* F6Li2NaNi (P21/c): PBE+U largest spin moment on one atom 2.330 μB
* NbO6RuSr2 (I4/m), (001) in-plane biaxial strain of +0.75%: HSE06 largest spin moment on one atom 0.668 μB